Simulation summary

| compound | system | functional | remark | result |
|---|---|---|---|---|
| Mg-substituted polar orthorhombic HfO2 with Mg on 6.25% of cation sites and 3.12% of the O sites vacant to compensate it | fully relaxed, single Hf30Mg2O62 SQS | r2SCAN+rVV10 | - | mean Mg charge state from Bader partitioning, positive for electron loss 1.77 e; mean Hf charge state from Bader partitioning, positive for electron loss 2.72 e; mean O charge state from Bader partitioning, positive for electron loss -1.38 e |
| Mg-substituted polar orthorhombic Hf0.5Zr0.5O2 with Mg on 3.12% of cation sites and 1.56% of the O sites vacant to compensate it | (111) layer biaxially strained by -1%, one Zr16Hf15MgO63 quasirandom cell, no configurational averaging | r2SCAN+rVV10 | - | mean Mg charge state from Bader partitioning, positive for electron loss 1.77 e; mean Hf charge state from Bader partitioning, positive for electron loss 2.73 e; mean Zr charge state from Bader partitioning, positive for electron loss 2.69 e; mean O charge state from Bader partitioning, positive for electron loss -1.36 e |
| Mg-substituted polar orthorhombic ZrO2 with Mg on 3.12% of cation sites and 1.56% of the O sites vacant to compensate it | (111) layer biaxially strained by 0%, one Zr31MgO63 quasirandom cell, no configurational averaging | r2SCAN+rVV10 | - | mean Mg charge state from Bader partitioning, positive for electron loss 1.77 e; mean Zr charge state from Bader partitioning, positive for electron loss 2.69 e; mean O charge state from Bader partitioning, positive for electron loss -1.35 e |
| t-phase HfO2 (P42/nmc) with 6.25% Mg (cation-site basis) and 3.12% compensating O vacancies (O-site basis) | epitaxial constraint: polar phase (001), biaxial strain 0%, orientation of lowest energy for this phase, 1 SQS, Hf30Mg2O62 | r2SCAN+rVV10 | the tetragonal cell is distorted, and is tetragonal only on average | mean Mg charge state from Bader partitioning, positive for electron loss 1.77 e; mean Hf charge state from Bader partitioning, positive for electron loss 2.73 e; mean O charge state from Bader partitioning, positive for electron loss -1.38 e |
| Mg-substituted polar orthorhombic ZrO2 with Mg on 6.25% of cation sites and 3.12% of the O sites vacant to compensate it | (001) layer biaxially strained by +2%, one Zr30Mg2O62 quasirandom cell, no configurational averaging | r2SCAN+rVV10 | - | mean Mg charge state from Bader partitioning, positive for electron loss 1.77 e; mean Zr charge state from Bader partitioning, positive for electron loss 2.68 e; mean O charge state from Bader partitioning, positive for electron loss -1.36 e |
| wurtzite ZnO alloyed with Mg at 25% of cation sites, with Mg filling contiguous (0001) planes in turn | Zn36Mg12O48 periodic cell, no epitaxial constraint, relaxed lattice | r2SCAN+rVV10 | - | mean Mg charge state from Bader partitioning, positive for electron loss 1.73 e; mean Zn charge state from Bader partitioning, positive for electron loss 1.28 e; mean O charge state from Bader partitioning, positive for electron loss -1.40 e |
| tetragonal (P42/nmc) Hf0.5Zr0.5O2 with Mg on 6.25% of the cation sites and compensating vacancies on 3.12% of the O sites | stress-free, one quasi-random Hf15Zr15Mg2O62 cell | r2SCAN+rVV10 | - | mean Mg charge state from Bader partitioning, positive for electron loss 1.77 e; mean Hf charge state from Bader partitioning, positive for electron loss 2.73 e; mean Zr charge state from Bader partitioning, positive for electron loss 2.69 e; mean O charge state from Bader partitioning, positive for electron loss -1.37 e |
| Mg/W co-doped tetragonal ZrO2 (P42/nmc) with 3.12% Mg and 3.12% W on the cation sites | fully relaxed, single Zr30MgWO64 SQS | r2SCAN+rVV10 | - | mean Mg charge state from Bader partitioning, positive for electron loss 1.77 e; mean Zr charge state from Bader partitioning, positive for electron loss 2.69 e; mean W charge state from Bader partitioning, positive for electron loss 3.14 e; mean O charge state from Bader partitioning, positive for electron loss -1.34 e |